Calculated properties

r2SCAN+rVV10 gives Rb2PaU2S6 in C2/m an electron DOS mass m$_{de}$ of 0.91 m_0, a CB effective density of states at room temperature of 2.2e+19 per cm³, a gap to the next-higher conduction band in the same spin channel of 0.17 eV, a separation between E$_{c}$↑ and E$_{c}$↓ of 0.47 eV, an effective mass of a hole (m*$_{h}$) of 12 m_0 and a valence-band density-of-states effective mass of 10 m_0.
r2SCAN meta-GGA gives Ni$_{3}$AuSn$_{6}$ intermetallic in R$\bar{3}$m, no. 166 a density of states at the Fermi level with spin-orbit coupling of 0.37 per eV per atom.
r2SCAN meta-GGA gives MoOs3 in P63/mmc a λ at the reflectance dip of 620 nm and a dip reflectivity R$_{dip}$ of 51 %.
r2SCAN meta-GGA gives scandium zirconate (Sc$_{4}$Zr$_{3}$O$_{12}$) in P1, no. 1 a m*$_{h}$ (11° off [110]) of 3.3 m_0, a hole band mass in a direction inclined at 7° to [001] of 8.3 m_0 and a m*$_{h}$ (8° off [1$\bar{1}$0]) of 9.6 m_0.
r2SCAN+U gives barium zirconium vanadium oxide (Ba$_{2}$ZrVO$_{6}$) in I4/mmm, no. 139 a conduction-band effective mass of 0.94 m_0.
r2SCAN meta-GGA predicts that titanium cobalt boride (Ti$_{2}$CoB$_{2}$) in Cmmm, no. 65 has an unscreened Drude ħω_p of 3.80 eV, a lowest principal unscreened plasma frequency of 2.71 eV, a lowest-energy plasmon of 21.01 eV, a solar-weighted absorptance of an optically thick sample of 47 %, a luminous transmittance T$_{lum}$ for a 10 nm thin film of 21 % and a hyperbolic spectral bandwidth Δ(ħω) of 0.00 eV.
r2SCAN+rVV10 shifted to the HSE06 gap gives sodium barium neptunium bromide (NaBaNpBr$_{6}$) in P$\bar{3}$1c, no. 163 an absorption threshold for vertical transitions at α = 1 μm⁻¹ of 4.90 eV, a theoretical excess of the optical onset over the energy gap of 1.14 eV, an absorption threshold for vertical transitions at α = 10 μm⁻¹ of 5.06 eV, an absorption coefficient at 589 nm from direct transitions of 0.00 per μm and a η$_{max}$ of an ideal 0.5 μm thick solar cell (direct transitions only) of 0.0 %.
r2SCAN+rVV10 gives C$_{6}$H$_{9}$ClN$_{2}$O$_{6}$P$_{2}$ in P$\bar{1}$, no. 2 an average C Bader charge of 0.15 e, an average H Bader charge of 0.40 e, an average P Bader charge of 3.66 e, an average O Bader charge of -1.51 e, an average N Bader charge of -1.32 e and an average Cl Bader charge of -0.12 e.
r2SCAN meta-GGA gives barium zirconium nitride (BaZr$_{2}$N$_{3}$) in Immm, no. 71 a 450 nm reflectance of 23 %, a 550 nm reflectance of 17 %, a 633 nm reflectance of 22 % and a 650 nm reflectance of 22 %.
r2SCAN meta-GGA gives Rb$_{3}$YB$_{2}$O$_{6}$ in P$\bar{3}$m1, no. 164 an energy spacing of the two uppermost valence bands of 0.22 eV.
r2SCAN+rVV10 predicts that barium silver bismuth oxide (Ba$_{7}$AgBi$_{2}$O$_{2}$) in I4/mmm, no. 139 has an electronic density of states at the Fermi level N(E$_{F}$) of 0.16 per eV per atom.
r2SCAN meta-GGA gives Sr$_{3}$Sn$_{2}$ intermetallic in P4/mbm, no. 127 an electronic density of states at the Fermi level N(E$_{F}$) of 0.59 per eV per atom.